First-principles data

crystal & symmetry & case & method & remark & specific surface energy [J/m²] \\
\hline
PdPtBa₂ (010) & P2₁/m & 9.2 Å film & LAK & doubtful: it includes the strain energy of another functional's geometry & 0.50 \\
CdSiN₂ (110) & I4̄2d & 10.1 Å film & HSE06 hybrid DFT & - & 1.91 \\
Ti₃CN₂ (001) & Cmcm & 8.5 Å film & DFT-LDA & doubtful: it includes the strain energy of another functional's geometry & 1.86 \\
SrHN & Cmcm & (001) surface, 8.1 Å film & mBEEF & - & 0.33 \\
NiCoFe₂ (110) & Pmmm & 6.1 Å film & r2SCAN meta-GGA & doubtful: it includes the strain energy of another functional's geometry & 2.31 \\
Ir₂TiScLa (100) & I4̄m2 & 8.5 Å film & r2SCAN meta-GGA & - & 1.41 \\
AlTiZrSc (100) & P4/nmm & 4.2 Å film & MACE-MPA-0 (machine-learned potential) & - & 1.27 \\
CoIrTiGe (100) & I4̄m2 & 7.7 Å film & vdW-DF-cx & doubtful: it includes the strain energy of another functional's geometry & 2.66 \\
RuK₂Cl₄Br₂ (100) & I4/mmm & 10.4 Å film & vdW-DF-C09 & doubtful: it includes the strain energy of another functional's geometry & 0.29 \\
Zn₂Ta₃N (001) & P4₁32 & 3.5 Å film & SevenNet-0 (machine-learned potential) & - & 2.11 \\
Pd3Au4 & Immm & (010) surface, 3.9 Å film & optB88-vdW & doubtful: it includes the strain energy of another functional's geometry & 1.54 \\
Ga₅ZnAg₆ (010) & C2/m & 13.1 Å film & GAM & doubtful: it includes the strain energy of another functional's geometry & 0.74 \\
KScS2 & R-3m & (11-20) surface, 5.7 Å film & DFT-LDA & doubtful: it includes the strain energy of another functional's geometry & 0.87 \\
Zn₄AuPd₃ (110) & P4/mmm & 4.1 Å film & DFT (PBEsol) & - & 1.42 \\
Ni₄Pt₃ (010) & Immm & 3.6 Å film & r2SCAN meta-GGA & - & 2.26 \\
BiSrO₂Br (010) & P2₁/m & 4.2 Å film & r2SCAN meta-GGA & - & 0.46 \\